| Formula | Space group | System | Theory | Remark | Result |
|---|---|---|---|---|---|
| tetragonal CaPd2PAs(100) surface | No. 107 | 8.4 Å thick | r2SCAN | - | density of states within about 0.2 eV of the Fermi level 0.370 states/eV per atom |
| tetragonal VCo3Ga2(110) surface | No. 123 | 7.6 Å thick | AM05 | - | density of states within about 0.2 eV of the Fermi level 1.035 states/eV per atom |
| hexagonal ZrNi2Sn(11-20) surface | No. 194 | 10.6 Å thick | r2SCAN | - | density of states within about 0.2 eV of the Fermi level 0.667 states/eV per atom |
| orthorhombic TaNbNi | No. 69 | - | r2SCAN | - | density of states within about 0.2 eV of the Fermi level 0.988 states/eV per atom |
| La3Pt3P2 | - | (001) slab, approximately 8 Å thick, indexed in the ordered unit cell, with Au on the outermost Pt sites | r2SCAN | - | density of states within about 0.2 eV of the Fermi level 0.475 states/eV per atom |
| tetragonal AgCuZn2 | No. 119 | - | r2SCAN | - | density of states within about 0.2 eV of the Fermi level 0.220 states/eV per atom; mean Fermi velocity 12.58 10⁵ m/s |
| PtNi2Ga | I-4m2 | - | LDA | - | density of states within about 0.2 eV of the Fermi level 1.250 states/eV per atom; mean Fermi velocity 2.156 10⁵ m/s |
| tetragonal ScRhCoSi2 | No. 119 | - | PBEsol | - | density of states within about 0.2 eV of the Fermi level 0.473 states/eV per atom |
| orthorhombic Ti2Mo3Si3(010) surface | No. 72 | 9.7 Å thick | HSE06 | - | density of states within about 0.2 eV of the Fermi level 0.414 states/eV per atom |
| Sc2InN | P63/mmc | - | PBEsol | - | density of states within about 0.2 eV of the Fermi level 0.555 states/eV per atom; shear modulus (Hill average) 70.98 GPa; Young's modulus (Hill average) 174.7 GPa; elastic constant C11 214.9 GPa; elastic constant C12 67.53 GPa; elastic constant C13 49.76 GPa |
| Mg4IrPtIn2 | P-6m2 | (11-20) surface, 11.5 Å film | PBEsol | - | density of states within about 0.2 eV of the Fermi level 0.558 states/eV per atom |
| rhombohedral PdNiCu2 | No. 166 | - | AM05 | - | density of states within about 0.2 eV of the Fermi level 0.750 states/eV per atom; mean Fermi velocity 3.982 10⁵ m/s; largest spin moment on one atom 0.040 μB |
| orthorhombic FePd3Cu(100) surface | No. 63 | 3.9 Å thick | HISS | - | density of states within about 0.2 eV of the Fermi level 0.308 states/eV per atom; largest spin moment on one atom 3.595 μB |
| Pt3Au2Cu4 | C2/m | (100) surface, 8.0 Å film | HSE06 | - | density of states within about 0.2 eV of the Fermi level 0.282 states/eV per atom |
| NiCu5 | C2/m | (100) surface, 3.8 Å film | r2SCAN | - | density of states within about 0.2 eV of the Fermi level 0.456 states/eV per atom |
| WCr | Pm-3m | - | r2SCAN | - | density of states within about 0.2 eV of the Fermi level 0.508 states/eV per atom; mean Fermi velocity 4.682 10⁵ m/s |
| tetragonal Pt2Cu | No. 139 | - | PBEsol | - | density of states within about 0.2 eV of the Fermi level 1.216 states/eV per atom; mean Fermi velocity 3.533 10⁵ m/s |
| monoclinic Ir2Sn3(010) surface | No. 15 | 9.0 Å thick | r2SCAN | - | density of states within about 0.2 eV of the Fermi level 0.308 states/eV per atom |
| hexagonal Pd2AsTe(11-20) surface | No. 187 | 7.9 Å thick | optB86b-vdW | - | density of states within about 0.2 eV of the Fermi level 0.499 states/eV per atom |
| trigonal SrMgZn2Ge2(11-20) surface | No. 164 | 10.7 Å thick | r2SCAN | - | density of states within about 0.2 eV of the Fermi level 0.103 states/eV per atom |
| tetragonal Pt4Pd3Sb(100) surface | No. 139 | 9.9 Å thick | HSE06 | - | density of states within about 0.2 eV of the Fermi level 0.631 states/eV per atom |
| SrScP | P4/nmm | (100) surface, 10.4 Å film | HSE03 | - | density of states within about 0.2 eV of the Fermi level 0.641 states/eV per atom |
| trigonal RhAuSn2 | No. 164 | - | r2SCAN | - | density of states within about 0.2 eV of the Fermi level 0.416 states/eV per atom; mean Fermi velocity 8.671 10⁵ m/s |
| Ca3IrAl3Si2 | - | (10-10) slab, approximately 12 Å thick, indexed in the ordered unit cell, with Mg on the outermost Ca sites | PBEsol | - | density of states within about 0.2 eV of the Fermi level 0.483 states/eV per atom |
| orthorhombic AgS2 | No. 69 | - | rVV10 | - | density of states within about 0.2 eV of the Fermi level 0.182 states/eV per atom |
| tetragonal Sc4TiAs5(110) surface | No. 87 | 11.9 Å thick | HSE06 | - | density of states within about 0.2 eV of the Fermi level 0.223 states/eV per atom |
| tetragonal WMo4Si3(101) surface | No. 140 | 8.7 Å thick | HSE06 | - | density of states within about 0.2 eV of the Fermi level 0.559 states/eV per atom |
| tetragonal TiV2Cr(110) surface | No. 123 | 6.2 Å thick | r²SCAN+rVV10 | - | density of states within about 0.2 eV of the Fermi level 1.153 states/eV per atom |
| tetragonal Zn2In3 | No. 127 | - | vdW-DF3-opt2 | - | density of states within about 0.2 eV of the Fermi level 0.413 states/eV per atom |
| rhombohedral Pd3AuSn6(11-20) surface | No. 166 | 8.8 Å thick | r²SCAN+SOC | doubtful | density of states within about 0.2 eV of the Fermi level 0.407 states/eV per atom |
| Ba4AuAg2 | C2/m | (110) surface, 13.8 Å film | r²SCAN-L | - | density of states within about 0.2 eV of the Fermi level 0.811 states/eV per atom |
| Mn5Ge | - | (100) slab, roughly 7 angstroms thick | PBEsol | doubtful | density of states within about 0.2 eV of the Fermi level 0.940 states/eV per atom; spin polarisation near the Fermi level 14.86 %; largest spin moment on one atom 3.631 μB |